Simulation summary

Ca2NiIrO6 (C2/m, #12) / r2SCAN+U shifted to the HSE06 gap / refractive index at 589 nm (at 24° from a): 3.23 / refractive index at 589 nm (along b): 3.38 / refractive index at 589 nm (at 59° from c): 3.76
C10H5ClF2N2OS (P-1, #2) / r2SCAN+rVV10 shifted to the HSE06 gap / refractive index at 589 nm (at 14° from b): 1.57 / refractive index at 589 nm (at 36° from a): 1.93 / refractive index at 589 nm (at 53° from c): 2.18
K2Cr2US6 (C2/m) / r2SCAN shifted to the HSE06 gap / refractive index at 589 nm (perpendicular to the ab plane): 2.20 / refractive index at 589 nm (along b): 2.63 / refractive index at 589 nm (along a): 2.75
Dy(NO3)3 (P21/c, #14) / r2SCAN+rVV10 shifted to the HSE06 gap / refractive index at 589 nm (along b): 1.67 / refractive index at 589 nm (at 35° from a): 1.69 / refractive index at 589 nm (at 38° from c): 1.81
olivine-type Ca2SiSe4 / r2SCAN+rVV10 shifted to the HSE06 gap / refractive index at 589 nm (along a): 2.29 / refractive index at 589 nm (along b): 2.28 / refractive index at 589 nm (along c): 2.34
melilite-type distrontium magnesium disilicate / r2SCAN shifted to the HSE06 gap / refractive index at 589 nm (across c): 1.64 / refractive index at 589 nm (along c): 1.65
YBO3 (P-1) / r2SCAN shifted to the HSE06 gap / refractive index at 589 nm (at 61° from a): 1.75 / refractive index at 589 nm (at 33° from c): 1.83 / refractive index at 589 nm (at 31° from a): 1.85
C8H8Br2N4O2Re (C2/c, #15) / r2SCAN+rVV10 shifted to the HSE06 gap / refractive index at 589 nm (at 12° from c): 1.80 / refractive index at 589 nm (along b): 1.93 / refractive index at 589 nm (at 10° from a): 1.97
ZnAlF5·2H2O (Imma) / r2SCAN shifted to the HSE06 gap / refractive index at 589 nm (along a): 1.45 / refractive index at 589 nm (along b): 1.41 / refractive index at 589 nm (along c): 1.43
Na3Ir(NO2)6 (sodium hexanitritoiridate(III)) (R-3m, #166) / r2SCAN shifted to the HSE06 gap / refractive index at 589 nm (across c): 1.76 / refractive index at 589 nm (along c): 2.01
SrPb2UO8 (Cmmm, #65) / r2SCAN shifted to the HSE06 gap / refractive index at 589 nm (along a): 2.23 / refractive index at 589 nm (along b): 2.40 / refractive index at 589 nm (along c): 2.43
Rb2NbCl5F (I4mm) / r2SCAN+rVV10 shifted to the HSE06 gap / refractive index at 589 nm (across c): 1.80 / refractive index at 589 nm (along c): 1.78